First-principles data

(112̄0) δ′-niobium mononitride surface, 7.5 Å film by PET-MAD-S 1.6 (machine-learned potential) => surface energy 2.7 J/m2
(001) FeB-type titanium monosilicide surface (space group Pnma), 5.0 Å film by DFT-LDA (remark: doubtful: it includes the strain energy of another functional's geometry) => surface energy 2.8 J/m2